formula & space group & case & theory & remark & result \\
\hline
monoclinic ordered Hf$_{0.5}$Zr$_{0.5}$O$_{2}$ & Pc & defect pair of lanthanum at the hafnium position and magnesium at the hafnium position (La$_{\mathrm{Hf}}$–Mg$_{\mathrm{Hf}}$), alloy with ordered site occupancy & hybrid DFT (HSE06) & the host may rearrange around Mg_Hf(0) & binding energy (La$_{\mathrm{Hf}}$′ + Mg$_{\mathrm{Hf}}^{×}$ -> (La$_{\mathrm{Hf}}$-Mg$_{\mathrm{Hf}}$)′, > 0 is attractive) 1.19 eV \\
zircon-type HfSiO$_{4}$ & - & defect pair of silicon on the hafnium site and a hafnium monovacancy (Si$_{\mathrm{Hf}}$–V$_{\mathrm{Hf}}$) & DFT (r2SCAN) & the host may rearrange around Si_Hf–v_Hf(+1); the host may rearrange around v_Hf(+1) & binding energy (Si$_{\mathrm{Hf}}^{×}$ + V$_{\mathrm{Hf}}^{•}$ -> (Si$_{\mathrm{Hf}}$-V$_{\mathrm{Hf}}$)$^{•}$, > 0 is attractive) 2.26 eV \\
bixbyite In$_{2}$O$_{3}$ & - & defect pair of carbon at the oxygen position and titanium at the indium position (C$_{\mathrm{O}}$–Ti$_{\mathrm{In}}$) & hybrid DFT (HSE06) & C_O–Ti_In(+7) has rearranged away from the named sites; the host may rearrange around C_O–Ti_In(+7); C_O–Ti_In(+7) may not be converged; C_O(+6) may not be converged & binding energy (C$_{\mathrm{O}}^{••••••}$ + Ti$_{\mathrm{In}}^{•}$ -> (C$_{\mathrm{O}}$-Ti$_{\mathrm{In}}$)$^{•••••••}$, > 0 is attractive) -1.03 eV \\
alpha-quartz SiO$_{2}$ & P3$_{2}$21 & defect pair of a silicon monovacancy and an interstitial lithium atom (V$_{\mathrm{Si}}$–Li$_{\mathrm{i}}$) & hybrid DFT (HSE06) & the host may rearrange around v_Si–Li_i(-1); the host may rearrange around v_Si(-2) & binding energy (V$_{\mathrm{Si}}$′′ + Li$_{\mathrm{i}}^{•}$ -> (V$_{\mathrm{Si}}$-Li$_{\mathrm{i}}$)′, > 0 is attractive) 3.95 eV \\